When Zn-doped Si (Fd-3m, 3.12 at.% substitutional Zn, 1.5×10²¹ cm⁻³) (host at its undoped r2SCAN lattice constants, with an ordered array of neutral impurities) is calculated with DFT (r2SCAN), the average linear lattice strain if the cell were allowed to relax is 0.073 % and the fractional lattice constant change divided by dopant number density is 0.47 Å³. We ran DFT (r2SCAN) on the F-43m phase of BP with Be-for-B substitution at 6.25% of the B positions (doping level 2.7×10²¹ cm⁻³) (host at its undoped r2SCAN lattice constants, with an ordered array of neutral impurities) (remark: not checked against measurements) and found that its average linear lattice strain if the cell were allowed to relax is 0.500 %, its fractional lattice constant change divided by dopant number density is 1.87 Å³ and its computed bandgap shift caused solely by the dopants' lattice strain is 0.021 eV. When γ-InSe (R3m) with 6.25 at.% of the Se sublattice occupied by Cl (1.1×10^21 cm^-3) (bulk layered crystal, periodic array of neutral dopants, site beside 3 In (in its layer's upper half, along z), at the undoped r2SCAN+rVV10 lattice) is calculated with r²SCAN+rVV10 (remark: not checked against measurements; rough, as the carriers share unlike valleys), the average linear lattice strain if the cell were allowed to relax is 0.039 %, the lattice strain Δc/c₀ at zero stress is 0.020 %, the relative change in lattice parameter perpendicular to c at zero stress is 0.049 %, the fractional lattice constant change divided by dopant number density is 0.37 Å³ and the computed bandgap shift caused solely by the dopants' lattice strain is -0.006 eV. When Ca-substituted InP (F-43m, 1.56% Ca occupancy on the In site, 3.1×10²⁰ cm⁻³) (periodically repeated neutral impurities, r2SCAN+rVV10 lattice of the pure host) is calculated with DFT (r2SCAN) (remark: not checked against measurements), the average linear lattice strain if the cell were allowed to relax is 0.128 %, the fractional lattice constant change divided by dopant number density is 4.16 Å³ and the computed bandgap shift caused solely by the dopants' lattice strain is -0.022 eV.